Calculated properties

Compound  Symmetry  System  Method  Remark  Result
cubic In2Au  Fm-3m  substitutional Bi on the In site (BiIn), 1 in every 16 substituted  HSE  doubtful: it includes the strain energy of another functional's geometry  ΔE_sub 0.55 eV
MgPbSSe  P-6m2  (11-20) surface, 4.0 Å film  LDA  -  electron affinity χ 3.56 eV
rhombohedral V9Ti4  R-3m  -  r²SCAN  -  a-axis lattice constant 4.866 Å; c lattice constant 27.71 Å
tetragonal AISe  -  substitutional As on the Se site (AsSe), 1 in every 20 substituted  LDA  doubtful  M_tot per cell 0.230 μ_B; maximum spin magnetic moment on a single atom 0.028 μ_B
orthorhombic copper metagermanate  -  substitutional Al on the Cu site (AlCu), 1 in every 8 substituted  r2SCAN+D3(BJ)-ATM  not the ground state  M_tot per cell 6 μ_B; maximum spin magnetic moment on a single atom 0.680 μ_B
Nb5Te4  I4/m  -  r²SCAN  -  density of states N(E) averaged over approximately EF ± 0.4 eV 0.601 states/eV per atom
tetragonal MoTi3C4  I4/mmm  (100) facet, 4.3 Å thick film  r²SCAN  -  average nearest-neighbor distance ⟨dNN⟩ 2.090 Å; slab thickness between the outermost nuclei 2.189 Å; shortest interatomic distance 2.019 Å
tetragonal CuIr4  I4/m  substitutional Au on the Cu site (AuCu), 1 in every 8 substituted  r2SCAN+SOC  -  density of states N(E) averaged over approximately EF ± 0.4 eV 0.902 states/eV per atom
monoclinic In5Ag4  C2/m  substitutional Ga on the In site (GaIn) (10-fold site), 1 in every 15 substituted  GGA-PBEsol  -  a-axis lattice constant 10.62 Å; unit cell dimension b 3.327 Å; c lattice constant 11.44 Å; doped-site bond distance d_avg, averaged over the 10 nearest neighbours 2.943 Å; volume change per atom -1.647 %
SnGe3Si2N8  C2/m  neutral Ge vacancy (6-fold site), 28-atom cell  GGA-PBEsol  -  average outward relaxation of the first-neighbor shell around the defect 0.096 Å; largest atomic shift in the host crystal 0.274 Å
cubic Tl2PdF6  Fm-3m  -  HSE  -  theoretical largest gap near EF 3.054 eV; theoretical energy of the lowest unoccupied state relative to the highest occupied state 3.054 eV
monoclinic Zn4Ba3Ge2  C2/m  (110) facet, 8.2 Å thick film  GGA-PBEsol  -  density of states N(E) averaged over approximately EF ± 0.2 eV 0.681 states/eV per atom
Co7Cu  Fm-3m  neutral Cu vacancy, 32-atom cell, Cu-rich  GGA-PBEsol  -  formation energy 1.67 eV
trigonal ZnPd6La2  P-3m1  neutral B at an interstitial site (B_i), periodic cell with 27 atoms  HISS  -  density of states N(E) averaged over approximately EF ± 0.4 eV 0.248 states/eV per atom
monoclinic W4CrSc  Cm  -  GGA-PBEsol  -  volume per atom 15.5 Å³/atom
rhombohedral ZnCd4STe4  R3m  (11-20) facet, 6.6 Å thick film  LDA  -  ionization energy 5.49 eV
RaBiO2I  C2/c  S substituting for O, 1 in 12  MS-B86bl  -  theoretical largest gap near EF 2.970 eV; theoretical energy of the lowest unoccupied state relative to the highest occupied state 2.970 eV
cubic Cu4ICl3  P-43m  -  GGA-PBEsol  doubtful  orientationally averaged electronic relative permittivity εr,∞ 7.223; directionally averaged long-wavelength refractive index 2.688
hexagonal SnMo2TaS8  P-6m2  neutral vacancy on the S sublattice (VS) (site 4 of 4), periodic cell with 36 atoms  LDA  -  density of states N(E) averaged over approximately EF ± 0.4 eV 0.181 states/eV per atom
rhombohedral Al2W3Ti3  R32  (10-10) facet, 10.2 Å thick film  HSE  doubtful: it includes the strain energy of another functional's geometry  γ_surf 2.42 J/m^2
orthorhombic NbTaTi2C4  Pmmm  substitutional N on the C site (NC) (next to 2 Ta and 4 Ti), 1 in every 16 substituted  r²SCAN  -  density of states N(E) averaged over approximately EF ± 0.4 eV 0.277 states/eV per atom
orthorhombic TiHfC2  Pmmn  -  GGA-PBEsol  -  theoretical band gap 0.00 eV
ZrPtZnIn  F-43m  -  SevenNet-l3i5 (machine-learned potential)  -  volume per atom 18.2 Å³/atom
rhombohedral barium bismuth oxide  -  substitutional Mo on the Bi site (MoBi) (site 2 of 2), 1 in every 6 substituted  GGA-PBEsol  -  density of states N(E) averaged over approximately EF ± 0.4 eV 0.126 states/eV per atom
LaCoN3  C2/m  (010) surface, 4.0 Å film  HSE  -  ionization energy 3.70 eV
tetragonal Pd4Te  P-42_1c  (101) facet, 7.9 Å thick film  r2SCAN+SOC  -  density of states N(E) averaged over approximately EF ± 0.2 eV 0.727 states/eV per atom
triclinic Zn11RhLa  P-1  -  HSEsol  -  density of states N(E) averaged over approximately EF ± 0.4 eV 0.295 states/eV per atom
trigonal Ga4NP2Sb  P3m1  (11-20) facet, 3.8 Å thick film  HSE  -  theoretical Eg^dir 2.678 eV
Ta2MnSe4  P-1  Mo substituting for Mn, 1 in 4  HSE  -  M_tot per cell 5.152 μ_B; maximum spin magnetic moment on a single atom 4.353 μ_B
tetragonal Sn2Si3C2Ge3  I-4m2  -  BEEF-vdW  -  density of states N(E) averaged over approximately EF ± 0.4 eV 0.117 states/eV per atom
NiSe  R-3m  sheet, 2 layers  HSE06+D3(BJ)  -  theoretical band gap 0.00 eV
tetragonal HfY4N5  I4/m  substitutional S on the N site (SN) (next to 2 Hf and 4 Y), 1 in every 15 substituted  AM05  -  density of states N(E) averaged over approximately EF ± 0.4 eV 0.168 states/eV per atom